| Formula | Symmetry | Theory | Result |
|---|---|---|---|
| monoclinic KOH·H2O | No. 14 | r2SCAN meta-GGA | C11 49.8 GPa; C12 14.7 GPa; C13 22.2 GPa; C22 49.6 GPa; C23 13.5 GPa; C33 52.8 GPa |
| triclinic C15H14BrNO3 | No. 2 | r2SCAN+rVV10 | number of electrons in occupied 2p states per N atom 3.5; mean energy of the filled nitrogen 2p states measured from the valence band edge -4.02 eV; number of electrons in occupied 4p states per Br atom 5.0; mean energy of the filled bromine 4p states measured from the valence band edge -3.16 eV |
| tetragonal BaMgInGa2 | No. 119 | r2SCAN meta-GGA | absorption cross section per unit volume of a small sphere in water from 400 to 700 nm 13 μm²/μm³; absorption cross section per unit volume of a small sphere in water from 700 to 1350 nm 5.6 μm²/μm³ |
| C12H19CuN5O2S | P-1 | r2SCAN+rVV10 | average Bader volume per Cu atom 10.2 Å3; average Bader volume per C atom 8.7 Å3; average Bader volume per O atom 15.0 Å3; average Bader volume per N atom 13.3 Å3; average Bader volume per H atom 5.9 Å3; average Bader volume per S atom 28.3 Å3 |